{"formula": "substitutional nitrogen impurity (N_O) in low-density (4.75 g cm⁻³) amorphous InGaZnO4", "case": "site-averaged value", "xc": "HSE06 (relaxed in HSE06)", "remark": "a learned potential made the glass; not checked against measurements, and a related check on crystals missed", "trap depth Ec − Et (0/+) [eV]": 1.24, "trap depth Ec − Et (-/0) [eV]": 0.77, "trap level Et − Ev (-/+) [eV]": 1.66, "trap level Et − Ev (0/+) [eV]": 1.42, "trap level Et − Ev (-/0) [eV]": 1.89}
{"formula": "(101) surface of α-cristobalite SiO2 with 4.9 NH2 groups per nm²", "case": "band of the symmetric N-H stretch of weakly hydrogen-bonded NH2 bonded to Si (one mode per cell) at the reacting site before the step N-H* + SiMe3(NMe2) → N-SiMe3* + HNMe2, computational cell 1.6 nm² in area", "xc": "DFT (PBEsol)", "remark": "such values missed their lab check in r2SCAN+rVV10; one of several forms of this termination", "harmonic vibrational frequency [cm-1]": 3281}